{"compound": "V_O near the amorphous-Al2O3/ZnO(11-20) interface", "system": "within a-Al2O3, 3.1 Å beyond interface 1, first shell of 4 Al", "method": "TASK", "remark": "one site in one model; shallow levels aren't counted; a lower structure may be missing", "charge state with the lowest formation energy at every Fermi level in the ZnO gap [e]": 2}